Rb2SF4Br2 (space group #139), cell parameters taken from Rb2SeF4Br2
functional: DFT (r2SCAN)
lowest optical phonon at the zone centre (negative if imaginary): 35.03 cm⁻¹
mean electronic relative permittivity: 3.228
long-wavelength refractive index (mean over directions): 1.797

SbAl3BAs5 (space group #160)
functional: PET-OMat-S (machine-learned potential)
lowest optical phonon at the zone centre (negative if imaginary): 25.14 cm⁻¹

BaIrSiO6 (space group P312)
functional: SevenNet-l3i5 (machine-learned potential)
lowest optical phonon at the zone centre (negative if imaginary): 84.97 cm⁻¹

MoWTi2S2Se6 (space group #25), under biaxial strain of +1% in the (010) plane
functional: rVV10
lowest optical phonon at the zone centre (negative if imaginary): 19.59 cm⁻¹

NaTaOCl4 (space group C2), -1.6% biaxial strain in the (100) plane
functional: rVV10
lowest optical phonon at the zone centre (negative if imaginary): 31.63 cm⁻¹

PbSnGe2 (space group #26), (001) plane strained biaxially by +1.6%, remaining dimensions unchanged
functional: DFT (PBEsol)
lowest optical phonon at the zone centre (negative if imaginary): 26.26 cm⁻¹

PbSi3CGe3 (space group Pmm2)
functional: hybrid DFT (HSE06)
lowest optical phonon at the zone centre (negative if imaginary): 82.63 cm⁻¹

VW3 (space group P4/mmm)
functional: DFT (PBEsol)
lowest optical phonon at the zone centre (negative if imaginary): 154.5 cm⁻¹
resistivity from phonons at 300 K (in the basal plane): 4.161 μΩ cm
resistivity from phonons at 300 K (along c): 4.141 μΩ cm
electron-phonon coupling constant λ: 0.173
electrons' mean free path at 300 K: 24.91 nm